AuTeI (P21/c)
functional: r2SCAN+rVV10
11 component of the elastic stiffness tensor in Voigt notation: 19.3 GPa
12 component of the elastic stiffness tensor in Voigt notation: 11.4 GPa
13 component of the elastic stiffness tensor in Voigt notation: 19.3 GPa
22 component of the elastic stiffness tensor in Voigt notation: 32.4 GPa
23 component of the elastic stiffness tensor in Voigt notation: 23.6 GPa
33 component of the elastic stiffness tensor in Voigt notation: 45.9 GPa

LaCuTeSe (P21/c)
functional: r2SCAN+rVV10
46 component of the elastic stiffness tensor in Voigt notation: -1.3 GPa

EuIrSi3 (I4mm)
functional: r²SCAN
11 component of the elastic stiffness tensor in Voigt notation: 200 GPa
12 component of the elastic stiffness tensor in Voigt notation: 66.1 GPa
13 component of the elastic stiffness tensor in Voigt notation: 84.9 GPa
33 component of the elastic stiffness tensor in Voigt notation: 232 GPa
44 component of the elastic stiffness tensor in Voigt notation: 68.2 GPa
66 component of the elastic stiffness tensor in Voigt notation: 59.2 GPa

Sn2AuCa (Cmcm)
functional: r²SCAN
remark: elastically unstable
11 component of the elastic stiffness tensor in Voigt notation: 119 GPa
12 component of the elastic stiffness tensor in Voigt notation: 30.1 GPa
13 component of the elastic stiffness tensor in Voigt notation: 60.7 GPa
22 component of the elastic stiffness tensor in Voigt notation: 77.4 GPa
23 component of the elastic stiffness tensor in Voigt notation: 41.7 GPa
33 component of the elastic stiffness tensor in Voigt notation: 81.3 GPa

Ga5Rh4Mn (P4/mmm)
functional: r²SCAN
11 component of the elastic stiffness tensor in Voigt notation: 267 GPa
12 component of the elastic stiffness tensor in Voigt notation: 107 GPa
13 component of the elastic stiffness tensor in Voigt notation: 144 GPa
33 component of the elastic stiffness tensor in Voigt notation: 202 GPa
44 component of the elastic stiffness tensor in Voigt notation: 80.8 GPa
66 component of the elastic stiffness tensor in Voigt notation: 78.5 GPa

Ag2O5S (C2/m)
functional: r²SCAN
46 component of the elastic stiffness tensor in Voigt notation: 8.3 GPa

Ta2Mg3O8 (C2/c)
functional: r²SCAN
46 component of the elastic stiffness tensor in Voigt notation: 5.0 GPa

ZnCaP2O7 (P21/c)
functional: r²SCAN
44 component of the elastic stiffness tensor in Voigt notation: 43.9 GPa
55 component of the elastic stiffness tensor in Voigt notation: 39.6 GPa
66 component of the elastic stiffness tensor in Voigt notation: 42.5 GPa
15 component of the elastic stiffness tensor in Voigt notation: -13.7 GPa
25 component of the elastic stiffness tensor in Voigt notation: -17.9 GPa
35 component of the elastic stiffness tensor in Voigt notation: -4.1 GPa